{"compound": "Sr4CaO5", "space_group": "I4/m", "system": "Ca on the Sr site (Ca_Sr), at the defect's most favorable μ limit", "method": "r²SCAN with HSE06 band edges", "formation energy with Fermi level in mid gap [eV]": 0.15}